{"compound": "breaking of the In-N bond in a cluster model of InN, In(OH)2(H2O)-NH2, on reaction with HF in the aqueous phase", "system": "plus 3 explicit H2O, etchant conc. 1 M, route beginning with attachment of the incoming group to the metal", "method": "r²SCAN-D4/SMD//B3LYP-D4", "remark": "this method missed its lab check; includes the metal's uptake of water; the metal may hold too few waters", "relative Gibbs energy of the post-reaction complex (25 °C, separated reactants as zero) [kJ/mol]": -23.8}